DFT (r2SCAN) predicts that O at the coincidence interface of Cu(111) with Ru(0001) (most stable site, one solute atom per 0.72 nm², matched at 13:12 surface cells, rotated by 16.1°, Ru strained by -2.7% and -2.7%) (remark: an idealized interface, with no sites tried inside the Ru) has a shortest O-Cu distance from the solute of 2.00 angstrom, a shortest O-Ru distance from the solute of 2.00 angstrom, an atoms-in-molecules (AIM) charge of the O solute atom of -1.05 e and a Voronoi polyhedral volume of the O solute atom of 8.9 Å3.

DFT (r2SCAN) predicts that O at the Σ7 (321)[-111] symmetric tilt grain boundary in fcc Cu (most stable site, one solute atom per 0.96 nm²) has a shortest O-Cu distance from the solute of 1.96 angstrom, an atoms-in-molecules (AIM) charge of the O solute atom of -1.10 e and a Voronoi polyhedral volume of the O solute atom of 9.3 Å3.

DFT (r2SCAN) predicts that O segregant at the Ta-terminated Cu(111)/WC-type TaN(0001) coincidence interface (optimal segregation site, A = 0.66 nm² per solute, coincidence lattice of 4:3 surface meshes, azimuthal rotation 30°, TaN strained by -0.6% and -0.6%) (remark: an idealized interface, with no sites tried inside the TaN) has a shortest O-Cu distance from the solute of 1.99 angstrom, a shortest O-Ta distance from the solute of 2.01 angstrom, a shortest O-N distance from the solute of 2.63 angstrom, an atoms-in-molecules (AIM) charge of the O solute atom of -1.25 e and a Voronoi polyhedral volume of the O solute atom of 11.9 Å3.